At the r2SCAN molecular dynamics level, the recoil ejection of Br from the surface of Si(111), with one H on each top Si atom, then modified (H replaced by Br: 0.9 per nm²) (kick along the outward normal to the Br atom, which has 1 Br-Si bond to the surface and is outermost, 1.15 nm² cell at 0 K, one trajectory after a recoil of 4.775 eV) shows a force pulling the Br atom back toward the surface at 16.19 fs of 2.25 eV/Å, a force pulling the Br atom back toward the surface at 33.79 fs of 2.15 eV/Å, a force pulling the Br atom back toward the surface at 55.79 fs of 1.80 eV/Å, a force pulling the Br atom back toward the surface at 82.19 fs of 1.23 eV/Å and a force pulling the Br atom back toward the surface at 115.19 fs of 0.35 eV/Å.